| crystal | symmetry | system | functional | remark | mean distance from H to 2 La neighbours (for the defect's H, 70-site cell, one k-point) [Å] | net spin moment [μB] |
|---|---|---|---|---|---|---|
| hexagonal lanthanum(III) oxide | P-3m1, trigonal | Zr_La–H_i, net charge 0, C1 with pseudo-Cs symmetry | r²SCAN | the structure may be metastable in r2SCAN | 2.479 | 0 |